First-principles data

At the PBEsol+DMFT level, a (110)-oriented tetragonal HfMoO4 surface (I4_1/amd, #141) (thickness t = 5.3 Å) shows a largest lasting moment of a d shell in the paramagnet of 1.866 μB and a largest instantaneous moment of a d shell of 2.198 μB. According to HSE06, MgAuZn2 (I-4m2) (remark: doubtful: it includes the strain energy of another functional's geometry) has an energy of formation of -0.25 eV per atom. According to GGA-PBEsol, Fe_Co (next to 2 Ag, 8 Co and 2 Cu) in monoclinic Co6AgCu (C2/m, #12) (sublattice concentration 1/24) has a substitution energy of -0.11 eV. According to r²SCAN, a (010)-oriented orthorhombic PdAg5 surface (Cmmm, #65) (thickness t = 12.0 Å) has a calculated band gap of 0.00 eV. At the HSE06 level, a neutral Ir vacancy in ScIr2In (P4/mmm) (32-atom cell) shows a density of states within about 0.4 eV of the Fermi level of 0.217 states/eV per atom. According to r²SCAN, Ca2NiCu (R3m) has a density of states within about 0.2 eV of the Fermi level of 0.661 states/eV per atom. At the r²SCAN level, tetragonal In2GaAlTe4 (I-42m, #121) shows a lattice constant a of 8.580 Å and a lattice constant c of 6.768 Å. At the HISS level, a free-standing 2D crystal of monoclinic In2GaTeSe2 (Cm, #8) (2-layer-thick film) shows a calculated smallest direct gap of 2.018 eV. At the MACE-MPA-0+D3(BJ) (machine-learned potential) level, orthorhombic ZnSnO3 (Pnc2, #30) shows a shear modulus (Hill average) of 61.35 GPa, a Young's modulus (Hill average) of 164.3 GPa, a Poisson's ratio (Hill average) of 0.339, a longitudinal speed of sound in a polycrystal of 6.070 km/s, a transverse speed of sound in a polycrystal of 2.997 km/s and an elastic Debye temperature of 446.6 K. According to HSE06, trigonal CsRbCdHgSb2 (P3m1, #156) has a calculated gap between filled and empty levels of 0.160 eV. According to GGA-PBEsol, a film with its surfaces parallel to the (11-20) planes of PdSe (approx. thickness 11 Å, Te instead of the outermost Se) has a work function of 4.80 eV. At the PBEsol+D3 level, neutral V_Se (site 2 of 3) in monoclinic As2Se3 (C2/m, #12) (30-atom host supercell, As-rich regime) (remark: doubtful: it includes the strain energy of another functional's geometry) shows a defect formation energy of 1.30 eV. According to SevenNet-0 (machine-learned potential), Ga_Si in orthorhombic Sc7Si2Te2 (Imm2, #44) (sublattice concentration 1/6) has a substitution energy of 0.52 eV. According to HSE06, P_As (next to 4 Al) in hexagonal GaAl2As3 (P6_3mc, #186) (sublattice concentration 1/24) has a calculated widest gap near the Fermi level of 1.858 eV and a calculated gap between filled and empty levels of 1.858 eV. At the r²SCAN+D3(BJ) level, a (11-20)-oriented hexagonal Nb2BAs surface (P6_3/mmc, #194) (thickness t = 8.4 Å) shows a calculated band gap of 0.00 eV. According to r²SCAN, a neutral Ga vacancy (next to 1 As and 3 P) in Ga4P3As (P2221) (32-atom cell) has a mean outward shift of the defect site's first shell of neighbours of -0.064 Å and a largest shift of a host atom of 0.185 Å.